{"compound": "orthorhombic CsKSe2", "space_group": "Pmmn", "method": "r²SCAN+rVV10", "ρ [g cm⁻³]": 3.34, "energy above the convex hull of competing phases [meV/atom]": 46, "E_coh [eV per atom]": 2.87}
{"compound": "Ba8Zr3TiSe2S14", "space_group": "C2/m", "method": "vdW-DF3-opt2", "volume [Å³ per atom]": 27}